Computed values

1. BaInTaO$_{5}$, thin (110)-oriented layer, about 11 Å thick (on the ordered crystal's own axes), with Ra for the outermost Ba: hybrid DFT (HSE06) calculated energy band gap 4.10 eV
2. hexagonal AuBi (P6$_{3}$/mmc, No. 194), (10$\bar{1}$0) facet, 15.9 Å film: HSEsol density of states within about 0.2 eV of the Fermi energy 0.329 states/eV per atom